DFT results

clean Ge(001)-(2×1) under −1.5% biaxial strain, reaction SiH2Cl2(g) → SiHCl2* + H* (dissociative adsorption) at the two atoms of one dimer (bare Ge and bare Ge), 2.48 nm² surface cell; rev-vdW-DF2//r2SCAN+rVV10 (remark: r2SCAN+rVV10 missed its lab check on barriers); Ea (relative to the adsorbed state) 0.64 eV; TS energy vs. separated reactants 0.26 eV; reverse barrier 1.56 eV; overall reaction barrier, maximum energy rise from any state to a subsequent state 0.64 eV
adlayer of acac on Mo(110), 1.12 nm² cell, acac: acetylacetonate; RPBE//rev-vdW-DF2 (remark: not checked against measurements); average formation energy ΔE_form per adsorbed species at 0.9 adsorbates/nm², with gaseous CH4, H2O and H2 as references 4.81 eV; average formation energy ΔE_form per adsorbed species at 1.8 adsorbates/nm², with gaseous CH4, H2O and H2 as references 4.77 eV; average formation energy ΔE_form per adsorbed species at 2.7 adsorbates/nm², with gaseous CH4, H2O and H2 as references 5.33 eV; average formation energy ΔE_form per adsorbed species at 3.6 adsorbates/nm², with gaseous CH4, H2O and H2 as references 5.89 eV
the reaction TaNCl* + H* → TaN* + HCl* on N-terminated ε-TaN(10-11); rev-vdW-DF2 (remark: this method missed its lab check; only an estimate, as no saddle converged; a reactant or product has no intact minimum); Ea relative to separately adsorbed reactants 3.52 eV
a single Ru adatom on one layer of pseudomorphic Ru on Ta(110); r2SCAN+rVV10 (remark: not checked against measurements; the adatom is partly embedded, or the surface buckles under it; the slab's magnetism may be an artefact; the clean slab's structure differs between functionals; the added element's arrangement is assumed); Ed (hopping, easiest direction) 0.492 eV
cubic BAs, Ga on the B site, neutral point defects, number density 1·10²⁰ cm⁻³; HSE06 (partly with r2SCAN force constants) + T-matrix and Boltzmann transport (remark: the same calculation in r2SCAN missed its lab check); lattice thermal conductivity suppression (1 − κL/κL,0) at 300 K 89 %; increase in thermal resistivity at 300 K 4.8 m K/kW
N vacancy near the interface of a Si3N4 layer on the polar faces of Al0.25Ga0.75N, 1.2 Å into the amorphous Si3N4 from interface 1, the metal face, (0001), of Al0.25Ga0.75N against Si3N4, total charge +2, reaction: H in the N vacancy → the vacancy + H on a nearby anion; HSE06 (remark: one path at one site in one model; a higher saddle may be missing; more than one step, with one saddle converged; the products have a lower arrangement; not checked against measurements); reverse barrier 2.44 eV
hydroxylated monoclinic ZrO2(-111), with 4.5 bridging OH per nm², band of the symmetric Mo-O stretch of O bonded to Mo and Zr (mixed with the skeletal bend at Zr bonded to seven O; one mode per cell) at the reacting site after the step O-H* + MoO2Cl2 → O-MoO2Cl* + HCl, 1.3 nm² cell; PBEsol (remark: the product may have lower forms); avg. bond length (stretching bonds) 1.759 Å
a-InGaZnO4 containing one V_O, structure 8, 168 atoms per cell; HSE06 + transition-state theory with r2SCAN prefactors (remark: a learned potential made the glass; not checked against measurements; corrected for the glass's own relaxation; a lower path may be missing); log10 of the defect diffusion coefficient in cm²/s at 100 °C, with the Fermi level at the CBM and trapping at charge 0 -20.2; log10 of the defect diffusion coefficient in cm²/s at 200 °C, with the Fermi level at the CBM and trapping at charge 0 -16.2; log10 of the defect diffusion coefficient in cm²/s at 300 °C, with the Fermi level at the CBM and trapping at charge 0 -13.6; log10 of the defect diffusion coefficient in cm²/s at 400 °C, with the Fermi level at the CBM and trapping at charge 0 -11.8
CHNH2 adsorbed on Ru(0001); optB88-vdW//rev-vdW-DF2 (remark: the same calculation in rev-vdW-DF2 missed its lab check); formation energy w.r.t. CH4(g) + NH3(g) + H2(g) 0.50 eV
the gas-phase dissociative ionization e⁻ + Si(vinyl)3 → Si(vinyl)2⁺ + C2H3 + 2 e⁻; r2SCAN-D4//ωB97X-D3(BJ) (remark: not checked against measurements); thermodynamic threshold (T = 0 K) 10.56 eV
ferroelectric LiTaO3, Ru on the Ta site; DD-RSH-CAM; shortest Ru–O bond length, q = 0 1.87 Å; displacement of Ru from the lattice site in charge state 0 0.04 Å; shortest Ru–O bond length, q = -1 1.89 Å; displacement of Ru from the lattice site in charge state -1 0.08 Å; shortest Ru–O bond length, q = -2 2.01 Å; displacement of Ru from the lattice site in charge state -2 0.09 Å
HfO2 in the amorphous state, one Ne atom, at the migration bottleneck of one glass model, inside a ring with 4 Hf and 4 O members, centred 1.37 Å from the nearest atom before gas insertion, tightest contact 2.12 Å from guest Ne to host O; r2SCAN+rVV10 (remark: not checked against measurements; a learned potential made the glass; bonds of the glass change); gas permeation barrier, taken as the maximum insertion energy along the easiest path through the glass with respect to the free gas 3.68 eV; Ea for diffusion (highest transition state on the easiest route through the glass vs. the most stable site) 3.01 eV; ΔZPE (permeation barrier) 0.05 eV
Al at the Σ3(111)[1-10] symmetric tilt CTB of fcc Rh, solute coverage 1.33 atoms/nm²; PBEsol (remark: the same calculation in r2SCAN missed its lab check); E_seg at the most stable site (reference: most stable site in bulk Rh, negative = bound) -0.08 eV
O vacancy near the interface of monoclinic-phase ZrO2(001) on an amorphous SiO2 layer, site bonded to 3 Zr atoms, 5.9 Å on the monoclinic ZrO2 side of interface 1; TASK (remark: one site in one model; the same calculation in HSE06 missed its lab check); ε(+2/+1) − E_VBM (monoclinic ZrO2) 3.27 eV; ε(+1/0) − E_VBM (monoclinic ZrO2) 3.75 eV; ε(0/-1) − E_VBM (monoclinic ZrO2) 4.70 eV
P21/c polymorph of ZrO2 with an overall cation-site La occupancy of 12.5%, a compensating O-site vacancy fraction of 3.12% and the dopants ordered to fill contiguous cation planes one at a time, perpendicular to the polar polymorph's c axis, fully relaxed Zr28La4O62 supercell; r2SCAN+rVV10; average Bader charge per La atom 2.16 e; average Bader charge per Zr atom 2.67 e; average Bader charge per O atom -1.35 e
V_O + 2 F near the a-Al2O3/a-InGaZn4O7 interface, z = 1.0 Å into amorphous InGaZn4O7, with z = 0 at interface 1; r2SCAN (remark: one site in one model; a lower structure may be missing; not checked against measurements); binding energy (positive if bound) relative to 2 separate atoms of interstitial F 7.0 Å into the amorphous InGaZn4O7, Fermi level at the VBM of amorphous InGaZn4O7 0.75 eV; binding energy, positive = bound, referenced to 2 separate F interstitial atoms 7.0 Å into the amorphous InGaZn4O7, at EF = E_mid(a-InGaZn4O7) 0.75 eV; energy gained by binding 2 separate interstitial F atoms from 7.0 Å into a-InGaZn4O7 (positive if bound), EF at the bottom of the a-InGaZn4O7 conduction band 0.75 eV
Nb (Im-3m, #229), substitutional W on the Nb site at the maximum of the generalized stacking fault energy (GSFE) curve for 1/2[1-11] slip on the (110) plane; r2SCAN; Bader charge of W at the site nearest the fault plane -1.01 e; nearest-neighbour distance of W at the site closest to the fault plane 2.755 Å; QTAIM charge of W at a site remote from the fault -1.02 e; dNN(W) far from the fault 2.819 Å; ΔV_rel at a site remote from the fault plane -2.6 Å3
gaseous Zr(OMe)⁺, triplet, cation of: methoxozirconium; ωB97M-V//ωB97X-D3(BJ) (remark: the singlet is spin-contaminated, so the true gap is probably about twice this); S–T gap E_singlet − E_triplet (without ZPVE) 0.17 eV
amorphous SiO2 with a surface OH density of 4.1 nm⁻², etch step (*O)3SiCl + HCl(g) + H2O(g) → (*O)2SiCl2 + *OH + H2O(g) (HCl breaking the Si-O back bond, with H2O as the proton's relay), Si site with initial Si-O bond lengths of 1.60, 1.62 and 1.64 Å and Si-Cl of 2.04 Å, cleavage of the 1.64 Å bond, 1.45 nm² surface cell; r2SCAN+rVV10 (remark: one patch of a glass that a learned potential made; one site of one small amorphous model; the reference surface relaxed to a lower form; the surface is metastable, as it has a lower form; so low a frequency is only rough); lower limit of the transition-state imaginary vibrational frequency 186 1/cm
NbAs (I4_1md, #109), freestanding 1.77-nm-thick (001)-oriented thin film, 12-atomic-layer asymmetric slab, ordered O adsorption on the Nb-terminated top side at 8.3 × 10¹⁴ atoms/cm², 300 K, conduction along the low-conductance in-plane <100> axis; r2SCAN (remark: not checked against measurements); ballistic electrical conductance per unit transverse length 4.88 G₀/nm; ballistic conductance per unit area 0.214 ×10¹⁵ S/m²; ratio of ballistic conductance per cross-sectional area to that of the bulk 4.24; conductivity ratio σ/σ_bulk assuming equal, constant relaxation times 3.83
Cu(111) (clean surface), Hf(NO3)4 adsorbed on a full inhibitor layer of butanethiol (bound by BuSH → C4H9S* + ½ H2; 6.1 per nm²), 1.48 nm² supercell; r2SCAN+rVV10 (remark: not checked against measurements); E_ads of the molecule (negative = bound) -0.66 eV
amorphous In-Ga-Zn oxide (In:Ga:Zn = 3:2:1), O atom (bonded to 1 In and 2 Ga; 3.04 Å from the defect) at an O vacancy holding one H (charge +1; as H on metal; the missing O was bonded to 2 In, 1 Ga and 1 Zn; nearest metals Ga at 1.9 Å, Zn at 2.5 Å, In at 2.7 Å, In at 3.1 Å and In at 3.6 Å); HSE06 on r2SCAN geometries (remark: such values missed their lab check; a learned potential made the glass; the sign means little, as η is near 1); ¹⁷O quadrupole coupling C_Q (eQV_zz/h) 4.14 MHz
β-Ga2O3 (C2/m), Be on Ga's site next to interstitial H, charge 0, at a 4-fold site of Ga, Cs symmetry, atom: the defect's Be, with 4 O as neighbours; r2SCAN; Einstein wavenumber ν̃_E in the stiffest direction with the remaining atoms held fixed 759 1/cm; Einstein-oscillator wavenumber ν̃_E for one atom vibrating along its second-stiffest axis in an otherwise rigid lattice 641 1/cm; ν̃_E (softest axis, all other atoms fixed) 411 1/cm
reaction MoBr4* + SiH3* → MoBr3* + SiH3Br* on the Si-terminated tetragonal MoSi2(112) surface; optB88-vdW//rev-vdW-DF2 (remark: the same calculation in rev-vdW-DF2 missed its lab check; only an estimate, as no saddle converged); Ea relative to separately adsorbed reactants 0.47 eV